Computed values

r2SCAN on HSE06 geometries gives the C-La pair (C_O–La_Hf) in monoclinic hafnia (P2_1/c, #14) (charge +2, spin 1/2, on the O site with 3 Hf at a mean 2.08 Å, about C1 symmetry, nucleus: La with 7 O at 2.23 to 2.90 Å, part of the defect, 3.22 Å from the atom with the most spin) a net spin on the atom (in its Voronoi cell) of 0.012 electrons. DFT (r2SCAN) predicts that a vacant N site near the interface of Si3N4 on both polar faces of GaN (interface 2, GaN (000-1) (N face)/amorphous Si3N4, d = 3.7 Å into the Si3N4, site bonded to 3 Si atoms) (remark: one site in one model; includes a wider rearrangement of the stack; the carrier is trapped on other atoms nearby; not converged with the cell's size; the same calculation in HSE06 missed its lab check) has an effective correlation energy U (charge +1) of 0.35 eV and an effective correlation energy U (charge 0) of 0.40 eV. DD-RSH-CAM gives interstitial Ti in rhombohedral Bi2Se3 (R-3m) (remark: a lower state may be missing; spin-orbit coupling matters here, and is left out; less sure for a partly filled d or f shell; this method missed its lab check) a transition level above valence band (+3/+2) of 0.67 eV and a transition level below conduction band (+3/+2) of 0.08 eV. DFT (r2SCAN) gives an N vacancy decorated with 2 F atoms in the interfacial region of SiO2 on GaN(1-100) (d_int = 0.5 Å (in GaN, from interface #1)) (remark: one site in one model; its depth differs with its charge; not checked against measurements) a binding energy (positive if bound) relative to 2 free F atoms (charge -1 before and after) of 10.26 eV. optB86b-vdW on r2SCAN geometries gives vacancy-assisted Re migration in TiRu (Pm-3m, #221) (substituting for Ti, as a complex with a vacant Ti site) (remark: the same calculation in r2SCAN missed its lab check; may not be converged with the cell's size) an activation energy of diffusion at a fixed vacancy concentration of 3.33 eV. DFT (r2SCAN) predicts that a Ga atom (bonded to 4 O; 3.04 Å from the defect) at an O vacancy (charge 0; the missing O was bonded to 2 In and 2 Zn; nearest metals In at 1.5 Å, Zn at 1.8 Å, Zn at 2.2 Å, Ga at 3.0 Å and In at 3.1 Å) in amorphous In-Ga-Zn oxide (In:Ga:Zn = 1:1:4) (remark: not checked against measurements; a learned potential made the glass; with the core hole its sign may differ) has an initial-state Ga 1s binding-energy shift (relative to its element's mean in the defect-free film) of 0.52 eV and an initial-state Ga 1s binding-energy shift (relative to the same atom without the defect) of 0.57 eV. harmonic transition-state theory on RPBE//rev-vdW-DF2 predicts that the reaction H2O* → OH* + H* on Rh(111) precovered with 1.9 (Cp) per nm² (1.57 nm² cell) has a log10 of the forward rate constant in s⁻¹ (200 °C) of 2.4, a log10 of the forward rate constant in s⁻¹ (300 °C) of 4.0, a log10 of the forward rate constant in s⁻¹ (400 °C) of 5.1, a log10 of the backward rate constant in s⁻¹ (300 °C, per site at unit coverages) of 7.6 and a log10 of the reaction probability per collision from the gas (300 °C, if the layer doesn't block it) of -9.4. rev-vdW-DF2 predicts that the reaction hfac* → CF2C(O)CHC(CF3)O* + F* on Al/Cu-terminated θ-CuAl2(101) (hfac: hexafluoroacetylacetonate) (remark: not checked against measurements; the surface itself rearranges) has a reaction energy (each species adsorbed separately) of -1.23 eV. HSE06 on r2SCAN geometries gives the recoil ejection of O from the surface of restructured form of amorphous Al2O3 with F (O atom 2.28 Å below the topmost atom, with 2 O-Al bonds to the surface, recoil along the outward surface normal, 1.11 nm² cell, 0 K) (remark: not checked against measurements; a learned potential made the glass) a frozen-atom removal energy (to take neutral O far away with every atom frozen) of 8.83 eV. r2SCAN+rVV10 gives one V adatom on free-standing monolayer 1T-PtSe2 with one Pt vacancy (remark: this method missed its lab check; the top is a crossing of two electronic states) an energy relative to the free atom (at the transition state for passing through) of -2.99 eV, an energy relative to bulk V (at the transition state for passing through) of 1.92 eV and an energy relative to an adatom on the pristine sheet (at the transition state for passing through) of -0.05 eV. optB88-vdW//rev-vdW-DF2 predicts that chlorine transfer to the surface (WCl5* → WCl4* + Cl*) on tetragonal WSi2(112) with Si termination and an initial Cl adatom density of 6.4 nm⁻² (A = 1.24 nm²) (remark: the same calculation in rev-vdW-DF2 missed its lab check on clean surfaces' barriers; the layer has a lower arrangement that the search missed; the saddle has no imaginary mode on a rigid slab; the surface itself rearranges; the layer rearranges into a lower form than its reference; may include a further rebuilding of the surface; it binds differently on the clean surface) has an energy of the transition state less that on the clean surface, both relative to the gas of 3.10 eV. HSE06 on r2SCAN geometries predicts that an O atom (bonded to 2 Ga and 1 Zn; 2.93 Å from the defect) at interstitial H (charge +1; as a hydroxyl; nearest metals Ga at 2.3 Å, Zn at 2.4 Å, Zn at 2.5 Å, Zn at 2.7 Å and Ga at 2.9 Å) in amorphous indium gallium zinc oxide with an atomic ratio of In:Ga:Zn = 1:3:2 (remark: such values missed their lab check; a learned potential made the glass; includes a lasting rearrangement of the glass) has a quadrupole coupling C_Q of ¹⁷O of 4.67 MHz. hybrid DFT (HSE06) gives interstitial H near the interface of nitrided SiO2 on Si(110) (5.1 Å into the amorphous SiO2 from interface 2, bonded to 1 O at charge +1, bonded to 1 Si at charge -1) (remark: one site in one model; this method missed its lab check) an isotropic H-1 hyperfine coupling of the atom with the most spin (charge state 0) of 1455.8 MHz. HSE06 on r2SCAN geometries gives an O atom (neighbours Ga at 1.84 Å (which has 2 O), Ga at 1.86 Å (4 O), In at 2.15 Å (6 O); 2.94 Å from the defect) at an O vacancy holding one H (charge 0; as H on metal; the missing O was bonded to 3 In and 1 Ga; nearest metals Ga at 1.7 Å, In at 2.2 Å, In at 2.7 Å, In at 2.8 Å and Ga at 3.5 Å) in non-crystalline In-Ga oxide of metal composition In:Ga = 1:1 (remark: a learned potential made the glass; this form is never the stable one in HSE06) a net s spin on the atom (in its PAW sphere) of 0.008 electrons and a net p spin on the atom (in its PAW sphere) of 0.045 electrons. r2SCAN+rVV10 gives ZnO (wurtzite), Al content 8.33% of cation sites, compensating cation vacancies 4.17% of cation sites (fully relaxed, single Zn42Al4O48 SQS) a mean Bader charge of O of -1.34 e. RPBE on r2SCAN geometries predicts that Y replacing Mo (Y_Mo) in dimolybdenum nitride (I4_1/amd, #141) (remark: not checked against measurements; the host's order may not be its lowest; the perfect host can distort, which makes this less sure; may not be converged with the cell's size) has a solution energy (against bulk Y and bulk Mo) of -1.10 eV.